First-principles data

BiGaO3 (010) surface [Pmc21], 11.8 Å film
functional: r²SCAN+rVV10
surface energy γ: 1.4 J/m²

Ta2CoSi2 [C2/m], (100) surface, 4.2 Å film
functional: DFT (PBEsol)
surface energy γ: 2.8 J/m²

Sn3Ge7Si2 [C2]
functional: DFT (r2SCAN)
a: 5.845 Å
cell length b: 17.64 Å
lattice parameter c: 5.845 Å

L21 GdAu2In, neutral vacancy on the gold sublattice, 32-atom cell
functional: DFT (PBEsol)
avg. 1NN radial relaxation around the defect (+ outward, − inward): -0.019 Å
displacement d_max of the most displaced host atom: 0.059 Å

Zr7TiN8 [P4/mmm], niobium incorporated on the zirconium sublattice (site 2 of 3), 1 in 14
functional: r²SCAN+rVV10
density of states within about 0.4 eV of the Fermi energy: 0.335 states/eV per atom

α-Co [P63/mmc]
functional: hybrid DFT (HSE06)
remark: doubtful: the cells may be in different spin or electronic states, so their differences needn't come from the stated change
net spin moment: 1.9 μ_B/atom
measured: saturation moment per atom = 1.72 μB (extrapolated to 0 K)

Sc4SiTe3 [I4/mmm], (100) surface, 8.5 Å film
functional: GAM
work function φ: 3.4 eV

Ni2AgCuAl6 (11-20) surface [P3m1], 4.1 Å film
functional: hybrid DFT (HSE06)
work function φ: 4.6 eV

Hf5Si4 [P41212]
functional: optPBE-vdW
remark: doubtful: it includes the strain energy of another functional's geometry
formation enthalpy: -0.7 eV atom⁻¹

SrZnSn2 [P21/m]
functional: HISS
calculated band gap: 0.0 eV

Hf5TiN5 [C2/m], (100) surface, 14.1 Å film
functional: SCAN+rVV10
density of states within about 0.2 eV of the Fermi energy: 0.409 states/eV per atom

Ba2MgIrO6 [Fm-3m], lithium incorporated on the magnesium sublattice, 1 in 4
functional: mBEEF
remark: not the ground state
density of states within about 0.4 eV of the Fermi energy: 0.406 states/eV per atom
near-E_F spin polarization: 34.34 %
largest local magnetic moment (spin contribution): 1.204 μ_B

Cu7BiO12 [Im-3]
functional: rVV10
density of states within about 0.4 eV of the Fermi energy: 0.467 states/eV per atom

BaSrGe2 [Pmc21]
functional: HSEsol
density of states within about 0.4 eV of the Fermi energy: 0.293 states/eV per atom

Hf2N2O [P21/m]
functional: BEEF-vdW
remark: doubtful: it includes the strain energy of another functional's geometry
formation enthalpy: -2.1 eV atom⁻¹

Ba4Sn3Ge9 [Cm]
functional: DFT (PBEsol)
polycrystalline P-wave velocity: 3.692 km/s
polycrystalline transverse sound velocity: 2.169 km/s
Debye temperature from elastic constants: 244.2 K

Sr3SeTe2 (001) surface [Immm], 6.9 Å film
functional: SevenNet-l3i5 (machine-learned potential)
surface energy γ: 0.5 J/m²

PbO [I4/m]
functional: hybrid DFT (HSE06)
calculated largest energy gap near the Fermi level: 2.091 eV
calculated highest occupied to lowest unoccupied eigenvalue gap: 2.091 eV
measured: PbO (tetragonal, P4/nmm): band gap = 1.9 eV (indirect)

ScAuZnIn [F-43m]
functional: DFT (r2SCAN)
remark: doubtful
density of states within about 0.2 eV of the Fermi energy: 0.324 states/eV per atom
Fermi-surface average of v_F: 7.868 10⁵ m/s

LaNiGeN [P4/nmm], neutral vacancy on the lanthanum sublattice, 32-atom cell
functional: hybrid DFT (HSE06)
density of states within about 0.4 eV of the Fermi energy: 0.290 states/eV per atom

Pb2CdSnS4 [Pmm2]
functional: mBEEF
calculated highest occupied to lowest unoccupied eigenvalue gap: 0.000 eV

Cu2HgSnTe4 [Fmm2]
functional: DFT (r2SCAN)
atomic volume: 30 A^3/atom

T′-La4Ni3O8
functional: DFT (PBEsol)
remark: doubtful: two programs disagree under PBEsol
density of states within about 0.4 eV of the Fermi energy: 0.305 states/eV per atom

BaMg2AgGa [I4mm], lanthanum incorporated on the barium sublattice, 1 in 5
functional: DFT (PBEsol)
density of states within about 0.4 eV of the Fermi energy: 0.709 states/eV per atom